formula & system & method & remark & energy change on moving Y from the middle of the film to this layer (negative if favorable) [eV per Y] \\
\hline
a free-standing (001) film of 6 cation layers cut from polar orthorhombic (Pca21) HfO2 & polar axis c, 1×2 cell, with 2 × (OH⁻ added on the positive face and H⁺ added on the negative face), doped with 1 Y for Hf and 1 interstitial H per 52 Å² cell, dopants in the outermost cation layer at the polarization's negative face & PBEsol on r2SCAN+rVV10 geometries & the same calculation in r2SCAN+rVV10 missed its lab check; includes a rearrangement of a face with the dopants in the middle & -1.306 \\
a free-standing (001) film of 6 cation layers cut from monoclinic (P21/c) Hf0.5Zr0.5O2 & Hf and Zr in alternate planes, 2×1 cell, bare, doped with 2 Y for Hf and 1 O vacancy per 53 Å² cell, dopants in the outermost cation layer at the face with the lower vacuum level before doping & r2SCAN on r2SCAN+rVV10 geometries & the same calculation in r2SCAN+rVV10 missed its lab check & -0.717 \\
a free-standing (111) film of 6 cation layers cut from monoclinic (P21/c) ZrO2 & bare, doped with 2 Y for Zr and 1 O vacancy per 49 Å² cell, dopants in the second cation layer & one-shot HSE06 on r2SCAN+rVV10 orbitals and geometries & the same calculation in r2SCAN+rVV10 missed its lab check & -0.573 \\